Relaxed structures from a DFT study of interstitial Zn at the Ga core of the Frank partial of vacancy type in GaAs (F-43m)

They can include metastable forms and reference structures, such as a clean host or a free molecule. Learned potentials proposed many of the starting structures, and made any amorphous part.

The defect in the dipole's cell (As308Ga308Zn, charge -2), relaxed in r2SCAN:
617
Lattice="21.3215 -21.2769 -1.8854 20.0624 21.2769 1.9412 0 0 16.0337" pbc="T T T"
As 23.974 -11.863 0.045
Ga 26.295 -11.017 0.024
As 26.303 -8.56 0.029
Ga 21.705 -7.741 0.049
Ga 28.551 -7.56 0.006
As 33.084 -7.498 0.031
Ga 7.857 -6.63 0.039
Ga 35.271 -6.276 0.048
As 21.71 -5.298 0.05
As 28.496 -5.145 0.032
Ga 24.012 -4.512 0.046
As 7.907 -4.161 0.027
As 35.28 -3.743 0.042
Ga 10.27 -3.608 -0.037
Ga 3.348 -2.952 0.025
Ga 37.632 -2.851 0.049
As 3.495 -0.467 0.037
As 37.71 -0.352 0.046
As 19.109 -18.338 0.086
Ga 21.491 -17.573 0.089
As 21.585 -15.11 0.068
Ga 23.942 -14.325 0.055
Ga 16.951 -14.084 0.074
As 17.004 -11.621 0.066
Ga 19.349 -10.936 0.06
Ga 12.423 -10.391 0.074
As 19.38 -8.489 0.058
As 12.437 -7.937 0.085
Ga 14.806 -7.383 0.054
As 14.836 -4.954 0.055
Ga 17.182 -4.328 0.06
Ga 30.603 -3.927 0.115
As 24.133 -2.084 0.056
As 17.215 -1.911 0.081
Ga 26.463 -1.266 0.077
Ga 19.523 -1.174 0.059
Ga 12.697 -0.592 0.086
Ga 14.96 2.107 0.21
As 12.602 1.738 0.863
Ga 9.478 7.567 1.78
As 7.359 6.188 1.933
As 14.105 7.63 1.917
As 9.536 10.02 1.867
As 16.312 11.016 1.944
Ga 11.701 11.305 1.911
As 18.637 14.319 1.949
Ga 27.46 -14.281 2.029
As 27.475 -11.783 2.034
Ga 29.691 -10.621 2.004
As 22.84 -8.582 2.05
As 29.764 -8.167 2.023
Ga 25.151 -7.752 2.037
As 25.142 -5.309 2.046
As 4.499 -3.83 2.028
Ga 6.886 -3.157 2.029
As 20.644 -2.015 2.043
Ga 22.947 -1.253 2.021
As 7.168 -0.645 2.018
As 34.078 -0.305 2.048
Ga 4.809 0.324 2.016
Ga 38.955 0.456 2.044
As 22.99 1.178 2.039
Ga 25.316 1.937 2.048
As 4.966 2.825 2.005
As 32.18 3.535 2.046
Ga 7.373 3.615 2.012
Ga 34.559 4.058 2.028
As 25.307 4.351 2.021
As 18.542 4.52 2.039
Ga 27.654 4.92 2.016
Ga 20.833 5.299 2.023
As 34.66 6.543 2.011
As 27.722 7.36 2.001
As 20.848 7.74 1.989
Ga 30.094 7.888 2.006
Ga 23.163 8.476 1.993
Ga 16.343 8.574 1.957
As 30.115 10.343 1.996
As 23.186 10.922 1.978
Ga 25.524 11.606 1.985
Ga 18.614 11.862 1.959
As 25.557 14.056 1.974
Ga 20.974 15.104 1.961
As 21.042 17.565 1.952
As 22.678 -18.402 2.099
Ga 17.94 -17.486 2.091
As 25.118 -15.141 2.062
As 18.065 -15.004 2.077
Ga 20.424 -14.27 2.073
As 20.48 -11.808 2.063
As 13.542 -11.322 2.067
Ga 22.816 -11.036 2.051
Ga 15.895 -10.707 2.069
As 15.915 -8.258 2.069
As 8.949 -7.554 2.051
Ga 18.264 -7.618 2.062
Ga 11.299 -6.955 2.06
Ga 31.925 -6.843 2.055
As 18.282 -5.185 2.064
As 11.313 -4.472 2.065
Ga 20.596 -4.45 2.051
Ga 27.397 -4.355 2.065
As 31.939 -4.357 2.081
Ga 13.723 -4.111 2.061
Ga 34.062 -2.962 2.05
As 27.658 -1.949 2.14
As 13.69 -1.717 2.069
Ga 16.068 -1.079 2.076
Ga 31.915 1.057 2.097
As 16.258 1.31 2.087
Ga 18.527 2.089 2.057
Ga 14.002 5.241 2.121
As 11.574 4.737 2.525
As 12.745 1.497 3.379
As 10.852 6.873 3.656
Ga 12.909 8.251 3.899
As 12.907 10.676 3.918
Ga 15.135 11.759 3.947
As 15.155 14.237 3.936
As 17.506 17.597 3.94
As 19.973 20.878 3.943
Ga 26.278 -11.028 4.04
As 26.286 -8.574 4.041
As 12.44 -7.926 4.04
Ga 28.525 -7.58 4.022
As 33.112 -7.535 4.041
As 28.53 -5.196 4.031
Ga 23.982 -4.533 4.042
Ga 30.583 -3.852 4.038
As 35.303 -3.749 4.046
Ga 3.347 -2.955 4.024
As 23.969 -2.108 4.044
Ga 29.503 -1.709 4.034
Ga 26.246 -1.34 4.041
Ga 19.542 -1.168 4.049
As 3.499 -0.471 3.996
As 37.729 -0.355 4.05
Ga 1.16 0.401 3.992
As 30.547 0.487 4.046
Ga 35.378 0.506 4.035
As 26.375 1.077 4.046
Ga 21.869 2.011 4.046
Ga 15.045 2.101 4.023
As 8.552 2.619 4.04
As 35.629 3.052 4.03
Ga 3.745 3.659 3.991
As 28.736 4.098 4.038
As 21.92 4.449 4.033
Ga 31.117 4.521 4.04
Ga 24.232 5.184 4.039
Ga 17.438 5.34 4.041
As 31.199 6.973 4.015
Ga 33.57 7.494 4.017
As 24.272 7.619 3.998
As 17.444 7.773 3.982
Ga 26.612 8.273 3.985
Ga 19.739 8.583 3.994
As 26.637 10.711 3.983
As 19.749 11.032 3.971
Ga 29.007 11.264 3.997
Ga 22.075 11.796 3.979
As 22.117 14.254 3.968
Ga 24.468 14.972 3.979
Ga 17.467 15.126 3.951
Ga 19.869 18.4 3.951
As 19.108 -18.339 4.101
Ga 21.491 -17.578 4.104
As 21.582 -15.114 4.081
Ga 23.936 -14.333 4.07
Ga 16.948 -14.091 4.078
As 23.963 -11.871 4.058
As 17.001 -11.629 4.07
Ga 19.346 -10.943 4.068
Ga 12.429 -10.381 4.056
As 19.373 -8.498 4.064
Ga 21.695 -7.753 4.054
Ga 14.806 -7.363 4.079
Ga 7.849 -6.626 4.055
Ga 35.286 -6.281 4.054
As 21.687 -5.316 4.054
As 14.828 -4.928 4.088
Ga 17.18 -4.324 4.07
As 7.891 -4.154 4.058
Ga 37.648 -2.853 4.059
As 17.228 -1.906 4.059
Ga 12.696 -0.785 4.128
Ga 8.24 0.12 4.143
As 19.563 1.264 4.087
As 15.177 4.491 4.082
Ga 10.259 -3.634 4.171
Ga 11.03 3.09 4.243
As 10.341 -1.216 4.811
Ga 28.597 1.788 4.773
Ga 9.559 7.329 5.779
As 9.596 9.869 5.826
As 27.664 -1.95 5.922
As 7.346 6.15 5.896
As 14.003 7.501 5.934
Ga 11.705 11.263 5.922
Ga 27.493 -14.302 6.044
As 27.489 -11.799 6.032
Ga 29.72 -10.664 5.956
As 29.777 -8.195 6.001
Ga 25.147 -7.748 6.044
Ga 31.923 -6.835 6.02
As 25.139 -5.307 6.036
Ga 27.395 -4.355 5.998
As 31.937 -4.349 6
As 4.463 -3.845 6.038
Ga 34.075 -2.978 6.046
As 34.144 -0.337 6.037
Ga 4.66 0.345 6.026
Ga 31.981 0.935 5.992
As 22.944 1.166 6.049
Ga 25.24 1.891 6.03
As 4.949 2.826 5.995
As 32.178 3.469 6.004
Ga 7.373 3.607 6.012
Ga 34.543 4.05 6.026
As 25.345 4.329 6.025
Ga 27.676 5.046 6.02
Ga 20.817 5.288 6.037
As 34.657 6.535 6.022
As 27.709 7.451 6.008
As 20.86 7.732 5.994
Ga 30.098 7.904 6.015
Ga 16.254 8.505 5.977
Ga 23.173 8.477 6
As 30.123 10.356 6.004
As 23.187 10.921 5.986
As 16.287 10.969 5.958
Ga 25.529 11.586 5.993
Ga 18.593 11.84 5.972
As 25.556 14.042 5.986
As 18.627 14.304 5.96
Ga 20.966 15.096 5.969
As 21.039 17.56 5.959
As 22.69 -18.402 6.111
Ga 17.928 -17.485 6.1
As 25.136 -15.143 6.071
As 18.06 -15.002 6.086
Ga 20.418 -14.27 6.082
As 20.477 -11.807 6.073
As 13.532 -11.301 6.073
Ga 22.811 -11.034 6.063
Ga 15.894 -10.72 6.074
As 22.838 -8.58 6.058
As 15.917 -8.277 6.071
As 8.963 -7.561 6.057
Ga 18.262 -7.623 6.07
Ga 11.349 -7.083 6.072
As 18.278 -5.192 6.072
As 11.4 -4.656 6.079
Ga 20.591 -4.457 6.061
Ga 13.736 -4.007 6.095
Ga 6.828 -3.159 6.06
As 20.614 -2.023 6.071
As 13.841 -1.564 6.134
Ga 22.923 -1.266 6.067
Ga 16.191 -1.037 6.079
As 6.917 -0.629 6.08
Ga 38.961 0.454 6.06
As 16.059 1.364 6.129
Ga 18.394 2.105 6.075
As 18.514 4.531 6.065
Ga 13.906 5.057 6.069
As 12.107 3.422 6.379
Ga 28.607 1.804 7.249
As 10.374 -1.179 7.338
As 10.703 6.855 7.837
Ga 30.572 -3.881 7.938
Ga 12.842 8.173 7.932
As 12.89 10.626 7.933
Ga 26.291 -11.02 8.039
As 26.3 -8.565 8.042
Ga 28.546 -7.564 8.015
As 33.084 -7.498 8.043
As 28.498 -5.154 8.015
Ga 24.011 -4.512 8.041
As 7.907 -4.162 8.044
Ga 10.27 -3.609 7.981
Ga 3.347 -2.952 8.044
As 24.13 -2.083 8.021
Ga 26.462 -1.274 7.989
Ga 8.327 0.216 7.959
Ga 1.158 0.402 8.033
As 30.641 0.628 7.984
As 26.405 1.121 8.023
As 19.569 1.258 8.049
As 8.582 2.826 8.04
As 35.613 3.056 8.037
Ga 3.765 3.659 8.001
As 28.747 4.108 8.003
As 21.927 4.449 8.037
Ga 31.134 4.498 8.009
Ga 24.237 5.181 8.012
As 31.205 6.959 8.01
Ga 33.567 7.51 8.019
As 24.271 7.616 8.01
As 17.453 7.772 7.978
Ga 26.611 8.268 8.028
Ga 19.746 8.579 7.989
As 26.634 10.706 8.008
As 19.75 11.028 7.978
Ga 29.002 11.262 8.006
Ga 15.114 11.745 7.954
Ga 22.073 11.79 7.987
As 15.148 14.232 7.951
As 22.108 14.247 7.977
Ga 24.455 14.961 7.984
Ga 17.462 15.125 7.961
As 17.505 17.598 7.957
Ga 19.874 18.403 7.963
As 19.997 20.882 7.954
As 19.104 -18.339 8.104
Ga 21.488 -17.574 8.106
As 21.583 -15.111 8.085
Ga 23.94 -14.328 8.072
Ga 16.954 -14.078 8.09
As 23.972 -11.866 8.061
As 17.005 -11.616 8.083
Ga 19.351 -10.934 8.077
Ga 12.423 -10.392 8.09
As 19.381 -8.487 8.073
As 12.437 -7.938 8.101
Ga 21.705 -7.74 8.062
Ga 14.806 -7.384 8.071
Ga 7.857 -6.631 8.057
Ga 35.268 -6.274 8.064
As 21.709 -5.298 8.06
As 14.836 -4.954 8.072
Ga 17.182 -4.328 8.079
As 35.274 -3.743 8.071
Ga 37.626 -2.853 8.071
As 17.215 -1.911 8.101
Ga 19.523 -1.173 8.08
Ga 12.697 -0.592 8.106
As 3.494 -0.467 8.056
As 37.709 -0.353 8.063
Ga 35.351 0.512 8.065
Ga 21.873 2.012 8.052
As 15.12 4.507 8.113
Ga 17.395 5.341 8.075
Ga 14.961 2.106 8.229
Ga 10.732 4.355 8.152
Ga 30.293 -1.633 8.593
As 12.602 1.737 8.881
Ga 9.477 7.567 9.8
As 14.104 7.631 9.936
As 9.536 10.02 9.889
Ga 11.7 11.307 9.922
Ga 27.457 -14.281 10.046
Ga 29.682 -10.614 10.023
As 29.757 -8.162 10.036
Ga 25.144 -7.764 10.05
As 25.126 -5.325 10.048
Ga 27.375 -4.384 10.036
As 31.867 -4.354 10.031
As 4.499 -3.831 10.045
Ga 6.886 -3.158 10.046
Ga 22.98 -1.259 10.021
As 7.167 -0.646 10.035
Ga 4.808 0.324 10.034
Ga 31.905 1.088 10.035
Ga 25.325 1.931 10.045
As 4.966 2.824 10.023
Ga 7.373 3.615 10.029
As 32.18 3.566 10.048
Ga 34.559 4.071 10.042
As 25.312 4.346 10.032
Ga 27.66 4.915 10.03
Ga 20.835 5.297 10.041
As 7.359 6.188 9.951
As 34.664 6.552 10.026
As 27.725 7.356 10.016
As 20.849 7.739 10.007
Ga 30.097 7.883 10.015
Ga 23.165 8.474 10.011
Ga 16.343 8.575 9.976
As 30.116 10.339 10.009
As 23.187 10.921 9.996
As 16.311 11.017 9.964
Ga 25.525 11.604 10.001
Ga 18.613 11.863 9.978
As 25.557 14.055 9.991
As 18.636 14.32 9.97
Ga 20.973 15.104 9.98
As 21.041 17.565 9.974
As 22.677 -18.403 10.115
Ga 17.934 -17.486 10.107
As 25.117 -15.142 10.079
As 18.064 -15.003 10.094
Ga 20.422 -14.271 10.09
As 20.478 -11.809 10.08
As 27.472 -11.783 10.051
As 13.544 -11.317 10.084
Ga 22.813 -11.04 10.068
Ga 15.898 -10.703 10.086
As 22.835 -8.587 10.064
As 15.918 -8.254 10.086
As 8.95 -7.557 10.068
Ga 18.268 -7.615 10.078
Ga 11.3 -6.955 10.076
Ga 31.905 -6.826 10.053
As 18.289 -5.181 10.081
As 11.315 -4.472 10.082
Ga 20.605 -4.449 10.066
Ga 13.725 -4.111 10.079
Ga 34.001 -2.967 10.061
As 20.668 -2.014 10.055
As 27.539 -1.982 10.063
As 13.695 -1.717 10.088
Ga 16.073 -1.08 10.098
As 34.061 -0.306 10.057
Ga 38.946 0.455 10.066
As 22.999 1.174 10.051
As 16.26 1.31 10.106
Ga 18.53 2.088 10.076
As 18.544 4.519 10.057
Ga 14.002 5.242 10.14
As 11.574 4.739 10.545
Zn 29.943 -1.607 10.887
As 12.746 1.498 11.397
As 10.852 6.875 11.675
Ga 12.907 8.257 11.915
As 12.902 10.683 11.934
Ga 28.532 -7.539 12.035
As 33.09 -7.523 12.05
As 28.514 -5.141 12.041
Ga 30.574 -3.804 12.042
Ga 3.347 -2.955 12.041
Ga 26.278 -1.298 12.029
As 3.498 -0.471 12.013
Ga 1.158 0.4 12.009
Ga 15.045 2.102 12.04
As 35.62 3.057 12.046
Ga 3.744 3.659 12.008
As 21.925 4.444 12.049
As 31.201 6.983 12.032
Ga 33.573 7.5 12.033
As 24.276 7.613 12.015
As 17.444 7.773 12
Ga 26.614 8.272 12
Ga 19.74 8.582 12.011
As 26.638 10.71 11.999
As 19.75 11.032 11.989
Ga 29.009 11.26 12.013
Ga 15.132 11.763 11.965
Ga 22.075 11.795 11.996
As 15.148 14.241 11.957
As 22.117 14.253 11.986
Ga 24.468 14.971 11.996
Ga 17.46 15.128 11.97
As 17.496 17.598 11.964
Ga 19.862 18.401 11.971
As 19.967 20.879 11.962
As 19.106 -18.339 12.116
Ga 21.49 -17.577 12.12
As 21.582 -15.113 12.098
Ga 23.938 -14.33 12.087
Ga 16.954 -14.083 12.095
As 23.966 -11.866 12.075
As 17.005 -11.622 12.088
Ga 26.281 -11.017 12.056
Ga 19.35 -10.938 12.085
Ga 12.431 -10.378 12.073
As 26.295 -8.559 12.057
As 19.378 -8.492 12.081
As 12.442 -7.924 12.058
Ga 21.701 -7.748 12.071
Ga 14.808 -7.361 12.097
Ga 7.85 -6.628 12.071
Ga 35.264 -6.276 12.07
As 21.701 -5.309 12.071
As 14.833 -4.925 12.105
Ga 24 -4.527 12.056
Ga 17.186 -4.322 12.088
As 7.891 -4.155 12.075
As 35.265 -3.742 12.058
Ga 37.619 -2.852 12.076
As 24.004 -2.099 12.061
As 17.246 -1.905 12.077
Ga 19.567 -1.17 12.067
Ga 12.696 -0.785 12.144
As 37.707 -0.352 12.068
Ga 35.35 0.509 12.05
As 30.569 0.559 12.07
As 26.384 1.103 12.062
As 19.57 1.261 12.104
Ga 21.878 2.005 12.061
As 8.552 2.619 12.057
As 28.739 4.108 12.062
As 15.178 4.493 12.101
Ga 31.121 4.534 12.051
Ga 24.238 5.176 12.056
Ga 17.438 5.34 12.058
Ga 10.259 -3.634 12.187
Ga 8.24 0.119 12.16
Ga 11.029 3.09 12.26
As 10.341 -1.216 12.826
Ga 28.6 1.801 12.808
Ga 29.977 -1.656 13.321
Ga 9.558 7.336 13.798
As 9.593 9.877 13.842
As 7.347 6.153 13.913
Ga 11.701 11.279 13.938
As 27.488 -11.796 14.049
Ga 29.714 -10.656 13.971
As 29.768 -8.186 14.018
Ga 31.912 -6.838 14.044
Ga 27.374 -4.392 14.043
As 27.513 -1.983 14.013
Ga 4.66 0.345 14.042
As 4.949 2.827 14.011
As 32.186 3.523 14.039
Ga 7.373 3.608 14.029
Ga 34.556 4.067 14.047
As 25.349 4.326 14.047
Ga 27.677 5.055 14.041
As 34.664 6.549 14.04
As 14.001 7.506 13.95
As 27.709 7.458 14.028
As 20.862 7.73 14.01
Ga 30.1 7.905 14.035
Ga 16.253 8.508 13.993
Ga 23.174 8.475 14.015
As 30.125 10.356 14.024
As 23.188 10.919 14.002
As 16.286 10.971 13.974
Ga 25.53 11.586 14.009
Ga 18.591 11.841 13.988
As 25.557 14.041 14.003
As 18.625 14.305 13.976
Ga 20.964 15.096 13.985
As 21.038 17.56 13.975
As 22.691 -18.401 14.127
Ga 17.93 -17.485 14.116
As 25.136 -15.141 14.088
As 18.06 -15.002 14.103
Ga 20.418 -14.271 14.099
Ga 27.493 -14.3 14.06
As 20.476 -11.809 14.09
As 13.534 -11.298 14.092
Ga 22.81 -11.037 14.08
Ga 15.896 -10.717 14.092
As 22.834 -8.585 14.076
As 15.92 -8.275 14.089
Ga 25.142 -7.76 14.062
As 8.964 -7.559 14.074
Ga 18.266 -7.621 14.087
Ga 11.35 -7.082 14.089
As 25.122 -5.322 14.066
As 18.285 -5.189 14.089
As 11.401 -4.655 14.095
Ga 20.601 -4.456 14.08
As 31.886 -4.363 14.067
Ga 13.737 -4.006 14.111
As 4.464 -3.846 14.053
Ga 6.828 -3.159 14.076
Ga 34.033 -2.989 14.067
As 20.642 -2.023 14.094
As 13.844 -1.563 14.149
Ga 22.959 -1.269 14.098
Ga 16.195 -1.037 14.092
As 6.918 -0.63 14.096
As 34.115 -0.331 14.063
Ga 38.955 0.454 14.072
Ga 31.976 1.013 14.066
As 22.949 1.163 14.071
As 16.061 1.364 14.144
Ga 25.242 1.886 14.059
Ga 18.396 2.104 14.09
As 18.516 4.53 14.081
Ga 13.904 5.061 14.086
Ga 20.819 5.286 14.052
As 12.108 3.422 14.395
Ga 28.602 1.813 15.288
As 10.374 -1.179 15.352
Ga 30.277 -1.626 15.684
As 10.705 6.856 15.852
Ga 12.841 8.179 15.95
As 12.886 10.633 15.95
Ga 8.328 0.216 15.974
Ga 1.159 0.402 16.047
Ga 3.766 3.66 16.017
As 28.748 4.119 16.026
Ga 31.135 4.508 16.047
Ga 24.236 5.181 16.031
As 31.207 6.967 16.04
Ga 33.57 7.513 16.04
As 24.271 7.616 16.027
As 17.453 7.772 15.993
Ga 26.609 8.272 16.048
Ga 19.746 8.578 16.004
As 26.634 10.709 16.026
As 19.75 11.027 15.992
Ga 29.002 11.263 16.024
Ga 15.112 11.747 15.969
Ga 22.073 11.79 16.002
As 15.142 14.235 15.963
As 22.108 14.246 15.992
Ga 24.455 14.961 16
Ga 17.457 15.126 15.976
As 17.499 17.599 15.966
Ga 19.87 18.403 15.977
As 19.992 20.882 15.97
Ga 35.351 0.511 16.071
As 30.636 0.662 16.109
As 26.401 1.127 16.065
As 19.568 1.258 16.065
Ga 21.872 2.013 16.071
As 8.582 2.826 16.056
As 35.616 3.056 16.054
As 21.926 4.449 16.053
As 15.12 4.508 16.127
Ga 17.395 5.342 16.09
Ga 10.732 4.355 16.167
